Within PBE0-D3(BJ)//ωB97X-D3(BJ), gaseous BMe3(SMe2) (name: (dimethyl sulfide)trimethylboron) (remark: not checked against measurements; the ion is at best metastable; a dipole-bound anion wouldn't show in this basis) is found to have an EA (adiabatic, anion made up of loosely associated fragments) of -0.15 eV.
a vacant O site near the interface between SiO2 and relaxed Si0.75Ge0.25(001) (interface 1, depth 3.1 Å into a-SiO2, 2 silicon neighbors) was studied in r2SCAN meta-GGA (remark: one site in one model; shallow levels aren't counted), where its lowest-energy charge state over the entire Si0.75Ge0.25 bandgap equals 0.00 e.